Simulation summary

According to rev-vdW-DF2, ReSSe (F-43m, #216) has a formation enthalpy of -0.56 eV atom⁻¹.